DFT results

[HSE06] zircon-type hafnium orthosilicate, cobalt at the hafnium position (CoHf), charge -3, spin 1, about C2v symmetry, nucleus: Si with 4 O at 1.59 to 1.64 Å, 3.77 Å from the atom with the most spin, mean of 2 alike: Voronoi spin population of the atom = 0.000 electrons
[HSE06] m-zirconium dioxide, pair made of niobium at the zirconium position and strontium at the zirconium position (NbZr–SrZr), charge -2, spin 1/2, about C1 symmetry, nucleus: Zr with 7 O at 2.06 to 2.27 Å, 3.41 Å from the atom with the most spin: Voronoi spin population of the atom = 0.007 electrons, PAW-sphere s spin population of the atom = 0.002 electrons, N_d↑ − N_d↓ in the atom's PAW sphere = 0.005 electrons
[HSE06] polar orthorhombic hafnia [No. 29], pair made of fluorine at the oxygen position and scandium at the hafnium position (FO–ScHf), charge -1, spin 1/2, on the O site with 3 Hf at a mean 2.10 Å, about C1 symmetry, nucleus: Hf with 7 O at 2.04 to 2.26 Å, 5.93 Å from the atom with the most spin (remark: this charge is never the stable one; the electron may be partly the host's own): Voronoi spin population of the atom = 0.004 electrons, N_d↑ − N_d↓ in the atom's PAW sphere = 0.003 electrons
[DD-PBE0 on HSE06 geometries] 4H-silicon carbide, rhodium at the silicon position (RhSi), 4H polytype, charge -1, spin 1, on the hexagonal site of Si, about Cs symmetry, nucleus: Si with 4 C at 1.85 to 1.89 Å, 3.08 Å from the atom with the most spin, mean of 2 alike (remark: the ground state is unsure): Voronoi spin population of the atom = 0.031 electrons
[r2SCAN on HSE06 geometries] hexagonal lanthana [No. 164], pair made of silicon at the lanthanum position and yttrium at the lanthanum position (SiLa–YLa), charge 0, spin 1/2, about Cs symmetry, nucleus: Y with 7 O at 2.19 to 2.96 Å and 1 Si at 3.19 Å, part of the defect and with the most spin (remark: this charge is never the stable one): Voronoi spin population of the atom = 0.120 electrons
[HSE06] diamond cubic Si [Fd-3m], Te on Si's site next to a vacancy of Si, charge 0, spin 1, about C3v symmetry, nucleus: Si with 4 Si at 2.36 to 2.37 Å, 3.97 Å from the atom with the most spin, mean of 6 alike (remark: the ground state is unsure): Voronoi spin population of the atom = 0.032 electrons, PAW-sphere s spin population of the atom = 0.003 electrons, atomic p spin population ρ_p (PAW sphere) = 0.012 electrons, N_d↑ − N_d↓ in the atom's PAW sphere = 0.001 electrons
[HSE06] rutile stannic oxide [No. 136], manganese at the tin position (MnSn), charge 0, spin 3/2, about D2h symmetry, nucleus: Sn with 6 O at 2.05 to 2.09 Å, 3.67 Å from the atom with the most spin, mean of 4 alike: Voronoi spin population of the atom = 0.001 electrons, PAW-sphere s spin population of the atom = 0.001 electrons, atomic p spin population ρ_p (PAW sphere) = 0.001 electrons
[DD-PBE0 on HSE06 geometries] HZO (HfZrO4) [No. 7], manganese at the hafnium position (MnHf), polar orthorhombic phase, Hf and Zr in alternate (001) planes, charge 0, spin 3/2, about C1 symmetry, nucleus: Hf with 7 O at 2.02 to 2.37 Å, 3.43 Å from the atom with the most spin: Voronoi spin population of the atom = 0.002 electrons
[r2SCAN on HSE06 geometries] zinc-blende GeSi [No. 216], sulfur at the silicon position (SSi), an ordered alloy, charge +1, spin 1/2, about Td symmetry, nucleus: Ge with 4 Si at 2.40 to 2.41 Å, 3.83 Å from the atom with the most spin, mean of 12 alike: Voronoi spin population of the atom = 0.009 electrons
[r2SCAN on HSE06 geometries] gallium(III) nitride (GaN), pair made of cadmium at the gallium position and scandium at the gallium position (CdGa–ScGa), charge 0, spin 1/2, about Cs symmetry, nucleus: Sc with 4 N at 2.04 to 2.07 Å, part of the defect, 5.2 Å from the atom with the most spin: Voronoi spin population of the atom = 0.007 electrons
[DD-PBE0 on HSE06 geometries] beta-silicon nitride [No. 176], pair made of hafnium at the silicon position and an oxygen interstitial (Hf_Si–O_i), charge -1, spin 1/2, about C1 symmetry, nucleus: Si with 4 N at 1.76 to 1.85 Å and 1 O at 1.79 Å, 1.79 Å from the atom with the most spin (remark: this charge is never the stable one): Voronoi spin population of the atom = -0.010 electrons
[HSE06] beta-gallium(III) oxide, rhodium at the gallium position (RhGa), charge +1, spin 1/2, on the Ga site with 6 O at a mean 2.00 Å, about Cs symmetry, nucleus: Rh with 6 O at 1.93 to 2.03 Å, part of the defect and with the most spin: Voronoi spin population of the atom = 0.703 electrons, PAW-sphere s spin population of the atom = 0.003 electrons, atomic p spin population ρ_p (PAW sphere) = 0.002 electrons, N_d↑ − N_d↓ in the atom's PAW sphere = 0.690 electrons
[DD-PBE0 on HSE06 geometries] gallium(III) phosphide (GaP), palladium at the gallium position (PdGa), charge 0, spin 3/2, about Td symmetry, nucleus: Ga with 4 P at 2.36 Å, 5.45 Å from the atom with the most spin, mean of 6 alike (remark: the ground state is unsure): Voronoi spin population of the atom = 0.000 electrons
[HSE06] cubic yttria [No. 206], copper at the yttrium position (CuY), charge +1, spin 1/2, on the Y site with 6 O at a mean 2.28 Å, about C1 symmetry, nucleus: Cu with 4 O at 1.86 to 1.91 Å, part of the defect, 3.23 Å from the atom with the most spin: Voronoi spin population of the atom = -0.003 electrons, N_d↑ − N_d↓ in the atom's PAW sphere = -0.001 electrons